First-principles data

* hexagonal YSi₂ [P6/mmm]: r²SCAN width of the hyperbolic range of photon energy 0.00 eV, chroma C* 4, lightness L* 87, redness a* 0.00, yellowness b* 4, least plasma energy over polarisations 5.28 eV
* WAl4 [Cm]: r²SCAN width of the hyperbolic range of photon energy 0.00 eV, chroma C* 1, lightness L* 77, redness a* 0.00, yellowness b* -1, least plasma energy over polarisations 1.34 eV
* orthorhombic Ga₄In₂Li [Fmmm]: r²SCAN width of the hyperbolic range of photon energy 0.00 eV, chroma C* 2, lightness L* 88, redness a* 0.00, yellowness b* -2, least plasma energy over polarisations 4.74 eV
* hexagonal WTi₂MgN₄ [P6₃/mmc]: r²SCAN width of the hyperbolic range of photon energy 0.00 eV, chroma C* 9, lightness L* 58, redness a* 9, yellowness b* 1, least plasma energy over polarisations 0.80 eV
* Mg7Si2B10 [P-6m2]: r²SCAN width of the hyperbolic range of photon energy 0.19 eV, chroma C* 13, lightness L* 79, redness a* 10, yellowness b* 9, least plasma energy over polarisations 1.62 eV
* hexagonal CrTaGe [P6̄2m]: r²SCAN width of the hyperbolic range of photon energy 0.00 eV, chroma C* 2, lightness L* 78, redness a* -2, yellowness b* 0.0, least plasma energy over polarisations 1.64 eV
* Y3N2 [Pnma]: r²SCAN width of the hyperbolic range of photon energy 0.00 eV, chroma C* 19, lightness L* 65, redness a* 2, yellowness b* 19, least plasma energy over polarisations 2.09 eV
* cubic Tc₂CrTi [Fm3̄m]: r²SCAN width of the hyperbolic range of photon energy 0.00 eV, chroma C* 3, lightness L* 84, redness a* -1, yellowness b* 2, least plasma energy over polarisations 3.03 eV